Relaxed structures from a DFT study of interstitial H near the interface of amorphous SiO2 on β-Ga2O3(-201)

They can include metastable forms and reference structures, such as a clean host or a free molecule. Learned potentials proposed many of the starting structures, and made any amorphous part.

A periodic cell (Ga60HO156Si33, net moment 1 μB), relaxed in HSE06:
250
Lattice="10.5862 0 0 0.3246 10.5813 0 0 0 27.0751" pbc="T T T"
Ga 8.012 0.6 0.384
Ga 4.136 6.835 0.352
Ga 1.785 4.795 0.598
Ga 10.283 2.908 0.68
O 9.794 1.124 0.845
O 3.545 5.189 0.941
O 5.855 7.183 0.925
O 8.066 9.406 0.918
O 1.458 3.067 1.097
O 8.963 6.536 1.077
O 2.067 0.331 1.217
O 10.768 8.884 1.272
O 6.957 1.642 1.425
O 3.056 8.011 1.392
Ga 6.399 8.849 1.352
O 4.138 2.388 1.5
O 6.319 4.476 1.497
O 5.149 10.114 1.536
O 9.091 3.858 1.627
O 0.852 5.979 1.655
Ga 0.169 0.083 2.282
Ga 5.33 1.214 2.349
Ga 7.458 3.229 2.326
Ga 4.585 4.087 2.262
Ga 9.053 8.465 2.293
Ga 2.487 2.119 2.403
Ga 6.613 6.106 2.355
Ga 1.502 7.533 2.427
Ga 3.537 9.616 2.432
Ga 9.721 5.465 2.55
O 7.221 8.011 2.995
O 0.796 1.547 3.291
O 1.721 9.31 3.333
O 9.546 10.06 3.27
O 3.007 3.664 3.436
O 5.109 5.686 3.414
O 10.068 7.285 3.423
O 3.488 0.745 3.464
O 5.801 2.869 3.479
O 7.982 5.337 3.477
O 6.383 0.098 3.646
O 8.547 2.272 3.677
O 0.16 4.384 3.745
O 4.556 8.538 3.683
O 2.342 6.525 3.786
Ga 8.05 0.6 4.184
Ga 10.242 2.69 4.207
Ga 1.871 4.812 4.248
Ga 4.061 6.875 4.276
Ga 6.207 9.049 4.274
Ga 1.563 9.407 5.232
Ga 3.429 0.927 5.31
Ga 5.616 3.065 5.289
Ga 7.794 5.217 5.313
Ga 9.959 7.306 5.294
O 3.237 9.827 5.849
O 5.113 1.39 5.881
O 7.304 3.542 5.877
O 9.485 5.638 5.903
O 1.051 7.756 5.855
O 0.077 0.021 6.022
O 6.604 6.401 6.047
O 8.749 8.494 6.006
O 7.912 0.699 6.059
O 2.28 2.126 6.101
O 10.117 2.798 6.079
O 4.462 4.238 6.104
O 1.704 4.902 6.11
O 3.869 7.016 6.116
O 6.037 9.151 6.094
Ga 9.41 10.025 7.04
Ga 6.111 0.348 7.136
Ga 0.717 1.546 7.089
Ga 8.321 2.446 7.082
Ga 2.914 3.656 7.129
Ga 10.529 4.533 7.116
Ga 5.071 5.779 7.113
Ga 2.101 6.654 7.093
Ga 7.219 7.912 7.113
Ga 4.249 8.79 7.128
O 9.514 1.208 8.093
O 3.291 5.403 8.13
O 0.553 6.074 8.128
O 5.46 7.54 8.103
O 2.695 8.193 8.109
O 7.629 9.666 8.088
O 4.866 10.347 8.119
O 6.79 1.868 8.169
O 1.118 3.304 8.167
O 8.968 3.94 8.169
O 1.715 0.476 8.333
O 6.116 4.71 8.334
O 8.266 6.805 8.305
O 10.426 8.941 8.258
O 3.938 2.602 8.392
Ga 9.957 7.267 8.835
Ga 7.795 5.136 8.913
Ga 1.527 9.379 8.864
Ga 3.39 0.935 8.978
Ga 5.616 3.054 8.973
Ga 9.368 1.318 9.934
Ga 0.97 3.406 10.041
Ga 3.146 5.506 9.982
Ga 5.287 7.652 9.964
Ga 7.444 9.801 9.957
O 7.008 8.075 10.412
O 9.166 10.231 10.412
O 4.836 5.952 10.479
O 0.428 1.755 10.587
O 2.646 3.862 10.621
O 9.841 7.287 10.689
O 4.204 8.896 10.693
O 1.331 9.395 10.698
O 5.995 0.345 10.828
O 3.16 1.126 10.793
O 5.643 3.223 10.829
O 7.685 5.183 10.787
O 2.05 6.748 10.776
O 10.38 4.557 10.94
O 8.334 2.27 11.266
Ga 7.992 7.018 11.611
Ga 10.237 9.151 11.611
Ga 0.515 6.164 11.693
Ga 2.715 8.35 11.746
Ga 5.75 4.904 11.811
Ga 1.503 0.68 11.909
Ga 6.433 1.823 11.978
Ga 3.552 2.779 12.02
Ga 8.789 4.12 11.984
Ga 4.678 10.433 11.957
O 8.661 8.628 12.463
O 10.394 0.151 12.64
O 6.381 6.456 12.633
O 2.953 9.984 12.686
O 4.771 1.569 12.782
O 4.208 4.399 12.838
O 0.701 7.836 12.839
Ga 9.135 1.391 12.916
O 1.938 2.289 12.931
O 1.431 5.14 13.025
O 8.972 5.927 12.951
O 3.662 7.263 13.015
O 6.981 3.665 13.176
O 5.709 9.354 13.185
O 7.496 0.724 13.339
O 9.698 3.082 13.344
Ga 7.486 9.494 13.529
Ga 3.106 5.662 13.592
Ga 0.851 3.521 13.736
Ga 5.396 7.619 13.722
Si 8.407 6.552 14.418
O 7.39 7.833 14.524
Si 0.551 7.858 14.469
Si 6.982 3.847 14.828
O 9.772 7.196 15.046
O 0.85 9.358 14.953
O 1.658 6.843 15.073
O 7.787 5.234 15.162
O 0.754 4.164 15.448
O 4.84 7.226 15.409
O 7.646 2.531 15.523
O 5.494 3.951 15.503
O 9.251 0.38 15.635
O 3.145 5.138 15.652
Si 1.505 5.474 15.952
Si 0.479 10.423 16.1
O 1.145 1.122 16.294
Si 8.094 1.255 16.397
O 3.23 2.78 16.44
Si 4.179 4.079 16.411
Si 4.859 8.018 16.768
O 3.907 9.353 16.843
O 6.849 0.341 16.899
O 6.382 8.471 17.154
Si 2.111 1.984 17.296
O 0.943 5.903 17.377
O 0.507 9.542 17.441
O 8.885 1.717 17.716
O 4.493 4.565 17.931
O 4.256 7.13 18.003
Si 6.743 9.785 18.008
O 3.014 1.034 18.21
O 8.064 4.129 18.201
O 1.282 2.919 18.331
Si 3.804 10.092 18.29
O 9.142 6.394 18.724
Si 4.868 5.893 18.819
O 6.467 6.117 18.847
Si 10.763 6.244 18.761
O 5.355 10.118 18.83
Si 8.425 2.714 18.876
Si 0.992 9.186 18.939
O 7.984 9.523 19.025
Si 7.892 5.447 19.125
O 2.579 9.425 19.143
O 0.752 7.636 19.288
O 7.062 2.177 19.575
Si 0.61 3.422 19.726
O 0.549 5.034 19.746
O 10.546 10.067 19.839
O 9.699 2.824 19.858
O 4.287 5.87 20.331
Si 8.997 9.78 20.27
O 7.895 4.952 20.665
O 8.108 0.438 21.117
Si 6.937 1.531 21.064
O 1.395 3.018 21.053
O 5.49 0.849 21.292
O 9.085 8.539 21.307
O 3.312 10.242 21.73
Si 4.374 5.557 21.935
Si 7.288 4.328 22.034
O 7.308 2.711 22.097
Si 4.133 0.774 22.169
O 3.531 2.252 22.18
O 5.724 4.705 22.163
Si 2.328 3.294 22.334
O 3.021 4.751 22.334
O 0.865 8.77 22.543
Si 9.803 8.633 22.764
Si 2.148 9.754 22.816
O 4.469 6.83 22.938
O 8.246 4.89 23.196
O 1.184 0.569 23.276
O 9.253 9.971 23.507
O 9.297 7.316 23.559
O 4.554 0.46 23.694
O 1.461 3.069 23.711
O 3.036 9.167 24.026
Si 8.242 6.207 24.133
O 6.702 6.623 24.223
Si 0.908 1.693 24.378
Si 5.188 7.134 24.391
O 9.916 1.577 24.708
O 5.478 8.71 24.686
Si 4.377 9.86 24.654
Si 8.986 0.227 24.887
O 8.662 5.829 25.626
O 4.274 6.606 25.61
O 7.679 0.717 25.665
O 1.65 1.393 25.798
H 2.48 5.237 25.91
O 9.926 9.7 25.915
O 4.061 10.455 26.123
O 10.781 7.22 26.306
O 1.793 9.347 26.338
Si 2.239 0.147 26.667
O 10.635 4.615 26.712
Si 0.356 8.765 26.7
Si 9.749 6.035 26.78

A periodic cell (Ga60HO156Si33, charge -1), relaxed in HSE06:
250
Lattice="10.5862 0 0 0.3246 10.5813 0 0 0 27.0751" pbc="T T T"
Ga 4.21 6.784 0.347
Ga 8.035 0.599 0.384
Ga 1.916 4.844 0.377
Ga 10.273 2.973 0.651
O 9.802 1.152 0.827
O 8.089 9.405 0.925
O 1.468 3.143 1.022
O 5.906 7.176 0.974
O 3.635 5.221 1.09
O 8.884 6.501 1.144
O 2.036 0.31 1.19
O 10.763 8.856 1.267
O 6.974 1.623 1.442
O 3.1 8 1.374
Ga 6.426 8.848 1.376
O 4.157 2.399 1.49
O 6.392 4.457 1.532
O 5.165 10.107 1.542
O 0.875 5.913 1.59
O 9.174 3.774 1.843
Ga 0.187 0.092 2.243
Ga 5.324 1.212 2.348
Ga 2.476 2.178 2.336
Ga 4.625 4.104 2.269
Ga 9.08 8.449 2.302
Ga 7.484 3.191 2.37
Ga 6.693 6.094 2.37
Ga 1.548 7.463 2.36
Ga 3.541 9.603 2.422
Ga 9.789 5.448 2.551
O 7.258 8.036 3.03
O 0.803 1.573 3.25
O 1.74 9.292 3.31
O 9.576 10.056 3.268
O 3.485 0.747 3.434
O 10.118 7.273 3.42
O 5.811 2.852 3.49
O 3.049 3.627 3.477
O 8.039 5.379 3.529
O 5.208 5.67 3.491
O 6.383 0.102 3.67
O 4.566 8.538 3.694
O 8.523 2.251 3.769
O 0.192 4.42 3.829
O 2.376 6.516 3.78
Ga 8.065 0.56 4.193
Ga 10.239 2.712 4.162
Ga 1.921 4.8 4.245
Ga 4.099 6.86 4.26
Ga 6.216 9.046 4.278
Ga 1.583 9.389 5.194
Ga 3.437 0.931 5.271
Ga 5.625 3.064 5.288
Ga 7.807 5.218 5.332
Ga 9.981 7.284 5.279
O 3.243 9.836 5.847
O 5.111 1.392 5.893
O 7.302 3.55 5.913
O 1.065 7.752 5.865
O 9.489 5.647 5.959
O 8.774 8.475 6.017
O 0.422 10.58 6.019
O 7.918 0.673 6.077
O 2.3 2.117 6.108
O 10.131 2.79 6.075
O 4.481 4.233 6.126
O 1.735 4.904 6.123
O 6.624 6.396 6.091
O 3.886 7.016 6.114
O 6.049 9.147 6.104
Ga 9.431 10.008 7.031
Ga 6.123 0.341 7.128
Ga 0.731 1.533 7.061
Ga 8.342 2.436 7.068
Ga 2.929 3.651 7.126
Ga 10.552 4.521 7.107
Ga 5.084 5.78 7.118
Ga 2.121 6.65 7.085
Ga 7.236 7.909 7.122
Ga 4.26 8.79 7.113
O 9.53 1.196 8.087
O 3.311 5.406 8.14
O 0.58 6.062 8.149
O 5.466 7.544 8.114
O 2.712 8.19 8.114
O 7.638 9.654 8.098
O 4.879 10.341 8.129
O 6.808 1.856 8.181
O 1.135 3.299 8.168
O 8.989 3.921 8.19
O 1.717 0.48 8.341
O 8.273 6.808 8.34
O 10.432 8.939 8.277
O 3.945 2.605 8.408
O 6.122 4.713 8.36
Ga 9.976 7.255 8.83
Ga 7.812 5.125 8.908
Ga 1.54 9.377 8.856
Ga 3.398 0.933 8.968
Ga 5.632 3.046 8.968
Ga 9.371 1.324 9.917
Ga 0.974 3.411 10.03
Ga 3.154 5.51 9.98
Ga 5.29 7.659 9.962
Ga 7.446 9.806 9.952
O 7.004 8.088 10.438
O 9.162 10.246 10.429
O 4.836 5.965 10.5
O 0.423 1.766 10.596
O 2.644 3.872 10.631
O 9.85 7.291 10.693
O 4.21 8.899 10.706
O 1.339 9.401 10.698
O 5.999 0.346 10.838
O 3.163 1.128 10.791
O 5.643 3.224 10.833
O 7.689 5.184 10.792
O 2.062 6.751 10.791
O 10.39 4.561 10.947
O 8.337 2.278 11.261
Ga 8.002 7.019 11.607
Ga 10.242 9.155 11.604
Ga 0.522 6.17 11.692
Ga 5.759 4.907 11.808
Ga 2.72 8.355 11.751
Ga 1.507 0.682 11.9
Ga 6.433 1.828 11.979
Ga 3.557 2.78 12.01
Ga 8.797 4.123 11.979
Ga 4.681 10.435 11.956
O 8.675 8.625 12.475
O 10.401 0.152 12.642
O 6.391 6.452 12.65
O 2.955 9.99 12.692
O 4.772 1.571 12.786
O 4.215 4.398 12.841
O 0.706 7.839 12.843
Ga 9.139 1.394 12.889
O 1.943 2.292 12.932
O 1.432 5.149 13.035
O 8.976 5.928 12.955
O 3.665 7.272 13.033
O 6.977 3.666 13.179
O 5.711 9.36 13.195
O 7.504 0.73 13.338
O 9.699 3.083 13.343
Ga 7.491 9.5 13.52
Ga 3.113 5.661 13.581
Ga 0.853 3.521 13.73
Ga 5.403 7.622 13.729
Si 8.401 6.557 14.414
O 7.39 7.842 14.53
Si 0.544 7.863 14.47
Si 6.973 3.854 14.826
O 9.767 7.197 15.047
O 0.834 9.367 14.951
O 1.651 6.857 15.087
O 7.779 5.24 15.163
O 0.752 4.167 15.445
O 4.848 7.233 15.421
O 7.636 2.54 15.526
O 5.484 3.956 15.505
O 9.236 0.384 15.651
O 3.138 5.147 15.657
Si 1.496 5.481 15.949
Si 0.468 10.431 16.099
O 1.131 1.132 16.288
Si 8.078 1.265 16.401
Si 4.171 4.089 16.415
O 3.219 2.79 16.453
Si 4.857 8.025 16.778
O 3.904 9.361 16.848
O 6.828 0.356 16.901
O 6.376 8.483 17.175
Si 2.092 1.994 17.297
O 0.918 5.901 17.373
O 0.508 9.547 17.437
O 8.857 1.734 17.724
O 4.492 4.575 17.932
O 4.247 7.137 18.009
Si 6.731 9.805 18.018
O 2.988 1.037 18.211
O 8.014 4.137 18.232
O 1.254 2.922 18.33
Si 3.791 10.1 18.295
O 9.123 6.39 18.737
Si 4.854 5.901 18.832
Si 10.744 6.246 18.76
O 5.34 10.14 18.836
Si 8.389 2.719 18.891
O 6.452 6.136 18.877
Si 0.983 9.19 18.937
O 7.974 9.557 19.033
O 2.571 9.422 19.143
Si 7.869 5.456 19.163
O 0.735 7.641 19.278
O 7.037 2.166 19.598
Si 0.583 3.427 19.727
O 0.536 5.039 19.743
O 10.543 10.082 19.829
O 9.669 2.838 19.86
O 4.26 5.865 20.332
Si 8.998 9.797 20.275
O 7.879 4.969 20.704
O 8.131 0.457 21.133
Si 6.938 1.528 21.096
O 1.353 3.017 21.054
O 5.515 0.809 21.345
O 9.087 8.539 21.285
O 3.339 10.223 21.713
Si 4.34 5.563 21.944
O 3.527 2.264 22.065
O 7.288 2.721 22.115
Si 7.264 4.34 22.076
Si 4.121 0.787 22.167
O 5.696 4.713 22.178
Si 2.315 3.283 22.319
O 2.992 4.744 22.319
O 0.883 8.754 22.48
Si 9.83 8.606 22.735
Si 2.148 9.751 22.779
O 4.395 6.849 22.922
O 1.154 0.569 23.18
O 8.224 4.867 23.254
O 9.383 7.253 23.493
O 9.256 9.916 23.506
O 4.443 0.565 23.731
O 1.479 3.026 23.699
O 6.726 6.785 23.906
O 3 9.197 24.024
Si 8.222 6.265 24.084
Si 0.894 1.65 24.336
Si 5.224 7.202 24.313
O 9.9 1.545 24.649
O 5.482 8.793 24.554
Si 4.343 9.894 24.645
Si 8.984 0.196 24.879
O 4.484 6.648 25.613
O 7.68 0.688 25.659
O 1.627 1.28 25.737
O 8.411 6.063 25.65
O 9.945 9.697 25.912
H 2.11 5.231 25.979
O 4.041 10.39 26.147
O 10.638 7.169 26.323
O 1.777 9.241 26.343
Si 2.199 0.061 26.652
O 10.206 4.521 26.654
Si 0.317 8.697 26.697
Si 9.561 6.002 26.778
